DFT results

With PBE+U, we obtain for ordered Mg0.6Zn0.4O in R-3m a hole effective mass (harmonic mean over directions) of 1.327 m0.

Calculations on CdMg5Te6 in C2 (uniaxial [010] strain of +2%, laterally clamped) with r2SCAN yield a hole effective mass (harmonic mean over directions) of 0.572 m0.

Calculations on YSc4InN6 in C2/m with LAK yield a hole effective mass (harmonic mean over directions) of 0.507 m0.

With PBEsol, we obtain for ordered Sc0.8In0.2N in R-3m (+3.38% shear deformation between [0001] and [1-100]) a hole effective mass (harmonic mean over directions) of 0.384 m0, an energy difference ΔE with respect to the unstrained lattice of 4.969 meV atom⁻¹ and a τ of 4.109 GPa.

Calculations on M'-yttrium tantalate in P2/c (uniaxial strain ∥ [010]: -2%) with PBEsol yield a hole effective mass (harmonic mean over directions) of 1.918 m0.

Calculations on ordered Ga0.2Al0.8P in Imm2 with r2SCAN yield a hole effective mass (harmonic mean over directions) of 0.340 m0.

With PBEsol, we obtain for zinc-blende ZnS in F-43m (+0.8% biaxial strain in the (001) plane) a hole effective mass (harmonic mean over directions) of 0.353 m0, an energy difference ΔE with respect to the unstrained lattice of 0.606 meV atom⁻¹ and an average in-plane stress (σ_xx + σ_yy)/2 (tensile > 0) of 0.732 GPa. Experimentally, unstrained ZnS (zincblende, F-43m) has a hole mass of 0.59 m_e (300 K).

Calculations on InGaO3 in R32 (+1% (0001) biaxial strain) with PBEsol (remark: doubtful) yield a hole effective mass (harmonic mean over directions) of 2.012 m0.